Computed values

Calculations on the splitting of the Ge-Ge bond by HF under aqueous conditions in the GeH2(GeH3)-GeH3 cluster representing germanium (3 more waters included explicitly, 1 mol dm⁻³ etchant, proceeds directly with no adduct) with ωB97M-V/SMD//B3LYP-D4 (remark: this method missed its lab check) yield an electronic energy of the pre-reaction complex with respect to the separated reactants of -23.0 kJ/mol, an electronic energy of the transition state relative to the separated reactants (Ge-F forms, Ge-Ge breaks and 4 H transfers) of 119.8 kJ/mol and an electronic energy of the post-reaction complex with respect to the separated reactants of -7.7 kJ/mol.
With ωB97M-V/SMD//B3LYP-D4, we obtain for the aqueous cleavage of the Si-H bond of Si(OSiH3)3-H (a cluster model of silicon's native oxide) by OH⁻ with N(CH3)4⁺ (associative reaction path, 1 M etchant as a preformed complex, 3 added explicit waters) (remark: this method missed its lab check) an electronic energy of the pre-reaction complex with respect to the separated reactants of -28.9 kJ/mol, a relative electronic energy of TS1 (Si–O bond forming, separated reactants = 0) of -29.2 kJ/mol, a first-intermediate (adduct) electronic energy relative to the free reactants of -87.1 kJ/mol, a ΔE_elec of the Si–H bond-breaking transition state TS2 vs. separated reactants of -19.0 kJ/mol, a relative electronic energy of the second intermediate (bond cleaved, new group at the center, separated reactants set to zero) of -51.2 kJ/mol and an electronic energy change from the separated reactants to transition state 3 (hydrogen transfer) of -31.4 kJ/mol.
Calculations on OH⁻-mediated Si–O bond scission in the SiO2 model cluster SiF3-OSiH3 in water (extra explicit waters: 3, etchant: 1 M, mechanism: associative) with ωB97M-V/SMD//B3LYP-D4 (remark: this method missed its lab check) yield an electronic energy of the pre-reaction complex with respect to the separated reactants of -22.4 kJ/mol, a first-intermediate (adduct) electronic energy relative to the free reactants of -154.8 kJ/mol, an electronic energy at the second saddle point (forming Si···O bond) with the separated reactants taken as zero of -127.3 kJ/mol, an electronic energy of the second intermediate (adduct) relative to the isolated reactants of -138.7 kJ/mol, an electronic energy of the third transition state (2 hydrogen transfers) with respect to the isolated reactants of -94.1 kJ/mol and an electronic energy ΔE of the third reaction intermediate (adduct) measured from the separated reactants of -117.8 kJ/mol.
With ωB97M-V/SMD//B3LYP-D4, we obtain for the aqueous cleavage of the Si-Ge bond of SiH(OH)2-GeH3 (a cluster model of SiGe) by HF2⁻ (3 further explicit waters, etchant at 1 mol/L, associative path) (remark: this method missed its lab check) an electronic energy of the pre-reaction complex with respect to the separated reactants of -53.4 kJ/mol, a relative electronic energy of TS1 (Si–F bond forming, separated reactants = 0) of -20.0 kJ/mol, a first-intermediate (adduct) electronic energy relative to the free reactants of -36.8 kJ/mol, a ΔE_elec of the Si–Ge bond-breaking transition state TS2 vs. separated reactants of -30.2 kJ/mol, a relative electronic energy of the second intermediate (bond cleaved, new group at the center, separated reactants set to zero) of -49.3 kJ/mol and an electronic energy of the third transition state (3 hydrogen transfers) with respect to the isolated reactants of -27.9 kJ/mol.
Calculations on OH⁻-mediated Si–Ge bond scission in the SiGe model cluster Si(GeH3)2F-GeH3 in water (extra explicit waters: 3, etchant: 1 M, mechanism: associative) with ωB97M-V/SMD//B3LYP-D4 (remark: this method missed its lab check) yield an electronic energy of the pre-reaction complex with respect to the separated reactants of -39.5 kJ/mol, a ΔE_el(separated reactants → TS1, Si–O formation + 2 H transfers) of -28.8 kJ/mol, a first-intermediate (adduct) electronic energy relative to the free reactants of -94.5 kJ/mol, a relative electronic energy of the second intermediate (bond cleaved, new group at the center, separated reactants set to zero) of -88.4 kJ/mol, an electronic energy change from the separated reactants to transition state 3 (hydrogen transfer) of -63.8 kJ/mol and an electronic energy of the post-reaction complex with respect to the separated reactants of -157.2 kJ/mol.
Calculations on Zr–N bond scission by H3PO4(aq) in the Zr(OH)3-NHZr(OH)3 cluster model of an oxidized Zr nitride surface (3 additional explicit water molecules, 1 M etchant, pathway in which the metal first binds the incoming group) with ωB97M-V/SMD//B3LYP-D4 (remark: this method missed its lab check; includes the metal's uptake of water; the metal may hold too few waters; forms with a further bridge, which can be much lower, were left out) yield an electronic energy of the pre-reaction complex with respect to the separated reactants of -234.1 kJ/mol, a relative electronic energy of TS1 (Zr–O bond forming, separated reactants = 0) of -230.1 kJ/mol, an electronic energy of the intermediate (bond intact, new non-water ligand on the metal) relative to separated reactants of -269.2 kJ/mol and an electronic energy of the post-reaction complex with respect to the separated reactants of -309.4 kJ/mol.
With ωB97M-V/SMD//B3LYP-D4, we obtain for SiF3–CH3 + H3O⁺(aq) (Si–C acid hydrolysis, low-k OSG cluster model) (extra explicit waters: 2, etchant: 1 M, mechanism: associative) (remark: this method missed its lab check; probably too high, as the hydronium must stay beside the bond) an electronic energy of the pre-reaction complex with respect to the separated reactants of -12.8 kJ/mol, a relative electronic energy of TS1 (Si–O bond forming, separated reactants = 0) of 9.4 kJ/mol, an electronic energy of the intermediate adduct with respect to the isolated reactants of 7.6 kJ/mol, an electronic energy of the second transition state relative to the separated reactants (Si-O forms, Si-C breaks and 2 H transfers) of 142.0 kJ/mol and an electronic energy of the post-reaction complex with respect to the separated reactants of -68.8 kJ/mol.
With ωB97M-V/SMD//B3LYP-D4, we obtain for the aqueous cleavage of the Ge-Ge bond of GeH2(GeH3)-GeH3 (a cluster model of germanium) by HF with H3O⁺ (extra explicit H2O: 3, etchant: 1 mol/L, preassociated, pathway: direct, no adduct) (remark: this method missed its lab check) an electronic energy of the pre-reaction complex with respect to the separated reactants of -27.3 kJ/mol, an electronic energy of the transition state relative to the separated reactants (Ge-F forms, Ge-Ge breaks and 3 H transfers) of 122.3 kJ/mol and an electronic energy of the post-reaction complex with respect to the separated reactants of -30.0 kJ/mol.
With ωB97M-V/SMD//B3LYP-D4, we obtain for aqueous Ge-O scission with H3PO4 as the etching species (Ge(OH)2F-OGe(OH)3 cluster for GeO2) (extra explicit waters: 3, etchant: 1 M, mechanism: associative) (remark: this method missed its lab check) an electronic energy of the pre-reaction complex with respect to the separated reactants of -75.7 kJ/mol, a relative electronic energy of TS1 (Ge–O bond forming, separated reactants = 0) of -70.8 kJ/mol, a first-intermediate (adduct) electronic energy relative to the free reactants of -98.7 kJ/mol, an electronic energy ΔE of the second TS (transfer of H) measured from the separated reactants of -64.9 kJ/mol, an electronic energy of the second intermediate (adduct) relative to the isolated reactants of -79.5 kJ/mol and a ΔE_el of the Ge–O bond-breaking transition state TS3 vs. separated reactants of -51.0 kJ/mol.
With ωB97M-V/SMD//B3LYP-D4, we obtain for the aqueous reaction of H3PO4 with Si(NH2)2F–N(SiH3)2 (a molecular model of silicon nitride) to cleave the Si–N linkage (extra explicit waters: 3, etchant: 1 M, mechanism: associative) (remark: this method missed its lab check) an electronic energy of the pre-reaction complex with respect to the separated reactants of -60.5 kJ/mol, a relative electronic energy of TS1 (Si–O bond forming, separated reactants = 0) of -58.7 kJ/mol, a first-intermediate (adduct) electronic energy relative to the free reactants of -103.2 kJ/mol, an electronic energy change from the isolated reactants to transition state 2 (2 transfers of hydrogen) of -80.6 kJ/mol, an electronic energy of the second intermediate (adduct) relative to the isolated reactants of -126.2 kJ/mol and an electronic energy of TS3 (Si–O bond formation) relative to separated reactants of -125.3 kJ/mol.
With ωB97M-V/SMD//B3LYP-D4, we obtain for H2F3⁻-mediated Si–O bond scission in the SiO2 model cluster Si(OH)3-OSiH3 in water (extra explicit waters: 3, etchant: 1 M, mechanism: associative) (remark: this method missed its lab check) an electronic energy of the pre-reaction complex with respect to the separated reactants of -63.9 kJ/mol, an electronic energy ΔE of transition state 1 (hydrogen transfer and Si–F bond formation) referenced to the free reactants of -25.0 kJ/mol, a first-intermediate (adduct) electronic energy relative to the free reactants of -57.2 kJ/mol, an electronic energy ΔE of the second TS (transfer of H) measured from the separated reactants of -43.0 kJ/mol, an electronic energy of the second intermediate (adduct) relative to the isolated reactants of -54.0 kJ/mol and an electronic energy change from the separated reactants to transition state 3 (hydrogen transfer) of -37.3 kJ/mol.
With ωB97M-V/SMD//B3LYP-D4, we obtain for the aqueous oxidation of the Si-Si bond of SiH2-SiH2 in the ring SiH2(SiH2)3 (a cluster model of amorphous silicon) by HO2⁻ (3 further explicit waters, etchant at 1 mol/L, multistep oxidation) (remark: this method missed its lab check) an electronic energy of the pre-reaction complex with respect to the separated reactants of -39.0 kJ/mol, a relative electronic energy of TS1 (Si–O bond forming, separated reactants = 0) of -36.3 kJ/mol, an electronic energy of the first intermediate relative to the separated reactants (with the bond whole) of -51.7 kJ/mol, an E_el(TS2, Si–Si breaking) − E_el(separated reactants) of -43.5 kJ/mol, an electronic energy of the second intermediate relative to the separated reactants (with the bond broken and nothing in its place) of -69.8 kJ/mol and an electronic energy of the third transition state relative to the separated reactants (Si-O forms and O-O breaks) of -19.6 kJ/mol.
With ωB97M-V/SMD//B3LYP-D4, we obtain for the aqueous cleavage of the Al-O bond of Al(OH)2(H2O)-OSi(OH)3 (a cluster model of a silicate of Al) by NH2OH (by its O) (3 additional explicit water molecules, 1 M etchant, pathway in which the metal first binds the incoming group) (remark: this method missed its lab check; includes the metal's uptake of water; the metal may hold too few waters; forms with a further bridge, which can be much lower, were left out) an electronic energy of the pre-reaction complex with respect to the separated reactants of -99.6 kJ/mol, a relative electronic energy of TS1 (Al–O bond forming, separated reactants = 0) of -63.8 kJ/mol, an electronic energy of the first intermediate (bond intact, new non-water ligand on the metal) relative to the separated reactants of -95.5 kJ/mol, an electronic energy change from the isolated reactants to transition state 2 (2 transfers of hydrogen) of -44.7 kJ/mol, an electronic energy of the second intermediate (bond intact, new non-water ligand on the metal) relative to separated reactants of -66.8 kJ/mol and a ΔE_el of the Al–O bond-breaking transition state TS3 vs. separated reactants of -62.3 kJ/mol.
Calculations on H3O⁺-assisted Si–N bond scission by HF in water at a corner SiH-NH unit of the silicon nitride cage cluster Si4(NH)6 with its remaining corners capped by H (associative reaction path, 1 M etchant as a preformed complex, 3 added explicit waters) with ωB97M-V/SMD//B3LYP-D4 (remark: this method missed its lab check) yield an electronic energy of the pre-reaction complex with respect to the separated reactants of -87.1 kJ/mol, a ΔE_el(separated reactants → TS1, Si–F formation + 3 H transfers) of -85.4 kJ/mol, an electronic energy of the intermediate adduct with respect to the isolated reactants of -156.6 kJ/mol, a ΔE_elec of the Si–N bond-breaking transition state TS2 vs. separated reactants of -154.9 kJ/mol and an electronic energy of the post-reaction complex with respect to the separated reactants of -220.5 kJ/mol.
Calculations on the aqueous cleavage of the Ge-O bond of Ge(OH)3-OGeH3 (a cluster model of GeO2) by water (3 further explicit waters, in pure water, associative path) with ωB97M-V/SMD//B3LYP-D4 (remark: this method missed its lab check) yield an electronic energy of the pre-reaction complex with respect to the separated reactants of -46.4 kJ/mol, a relative electronic energy of TS1 (Ge–O bond forming, separated reactants = 0) of -27.2 kJ/mol, a first-intermediate (adduct) electronic energy relative to the free reactants of -28.2 kJ/mol, an electronic energy change from the isolated reactants to transition state 2 (2 transfers of hydrogen) of 6.2 kJ/mol, an electronic energy of the second intermediate (adduct) relative to the isolated reactants of 0.0 kJ/mol and an electronic energy change from the separated reactants to transition state 3 (hydrogen transfer) of 3.2 kJ/mol.
Calculations on the breaking in water of the hafnium–oxygen bond of Hf(OH)3-OHf(OH)3, a cluster mimicking HfO2, by NH2OH binding through its own oxygen (3 additional explicit water molecules, 1 M etchant, pathway in which the metal first binds the incoming group) with ωB97M-V/SMD//B3LYP-D4 (remark: this method missed its lab check; includes the metal's uptake of water; the metal may hold too few waters; forms with a further bridge, which can be much lower, were left out) yield an electronic energy of the pre-reaction complex with respect to the separated reactants of -177.8 kJ/mol, an electronic energy ΔE of transition state 1 (hydrogen transfer and Hf–O bond formation) referenced to the free reactants of -118.8 kJ/mol, an electronic energy of the first intermediate (bond intact, new non-water ligand on the metal) relative to the separated reactants of -164.4 kJ/mol, an electronic energy ΔE of the second TS (transfer of H) measured from the separated reactants of -140.3 kJ/mol, an electronic energy of the second intermediate (bond intact, new non-water ligand on the metal) relative to separated reactants of -174.1 kJ/mol and a ΔE_el of the Hf–O bond-breaking transition state TS3 vs. separated reactants of -109.8 kJ/mol.